First-principles data

crystal  space group  theory  L*  a* value  color parameter b*  CIELAB chroma C*
CaMg<sub>3</sub>Ga<sub>2</sub>  C2/m, #12  r²SCAN  83  1  -1  2
Au2Zn2Al  Pmmn  r²SCAN  89  0.00  14  14
YMg<sub>2</sub>CBi  P4/mmm, #123  r²SCAN  75  -2  0.00  2
Pt<sub>3</sub>Ag<sub>7</sub>  C2/m, #12  r²SCAN  81  2  6  6
La6Ru2Zn  C2/m  r²SCAN  81  -1  1  2
SrMg<sub>3</sub>Au<sub>2</sub>  P6/mmm, #191  r²SCAN  91  -1  5  5
HfPd<sub>7</sub>  I4/mmm, #139  r²SCAN  83  -4  3  5
Sr<sub>2</sub>IrInN  P4/mmm, #123  r²SCAN  82  9  17  19
V<sub>2</sub>Cr<sub>2</sub>C<sub>3</sub>  C2/m, #12  r²SCAN  77  0.00  2  2
AuSn<sub>2</sub>Sb  R3m, #160  r2SCAN+rVV10  89  2  1  3
ZrTi<sub>2</sub>  Cmcm, #63  r²SCAN  83  0.00  2  2
C26H22N6S8  P-1  r2SCAN+rVV10  40  16  1  16
Y<sub>3</sub>NiSn<sub>3</sub>Ge<sub>2</sub>  P-62m, #189  r²SCAN  79  -3  3  4
TaNi2Te2  Pnma  r2SCAN+rVV10  74  1  2  2
Ba<sub>3</sub>Au<sub>4</sub>Ge<sub>2</sub>  C2/m, #12  r²SCAN  79  -5  17  17
Sc<sub>6</sub>Sn<sub>2</sub>P  P-62m, #189  r²SCAN  74  1  6  6